At the r2SCAN level, Si: the Si(001) surface with 1 As, 2 P and 2 H added, structure 4b1b35 shows an energy change from the start of -2.93 eV.
According to PBEsol, HfO2: monoclinic HfO2 with 1 Mg and 1 O added, in charge state +2, structure 644dd8 has an energy change from the start of -0.31 eV.
According to PBEsol, MoS2: monolayer MoS2 with 1 Cl and 1 H added, and 1 S removed, structure daf1de has an energy change from the start of -0.24 eV.
At the PBEsol level, AlN: AlN with 2 C and 1 H added, structure 9d6d98 shows an energy change from the start of -4.75 eV.
According to PBEsol, GaN: the GaN(10−10) surface with 4 Mg added and 3 Ga removed, structure c26c65 has an energy change from the start of 0.38 eV.
At the r2SCAN level, SiO2: α-quartz with 2 B and 3 O added, in charge state −2, structure 564f77 shows an energy change from the start of -1.49 eV.
According to PBEsol, Ge: germanium with 2 C and 1 N added, and 4 Ge removed, in charge state −1, structure e0d561 has an energy change from the start of 0.30 eV.
At the r2SCAN level, Ru: the Ru(0001) surface with 1 C and 3 O added, structure 8cd973 shows an energy change from the start of -0.68 eV.
According to PBEsol, SiC: 4H-SiC with 2 C and 3 O added, in charge state −1, structure 71b8a5 has an energy change from the start of -5.12 eV.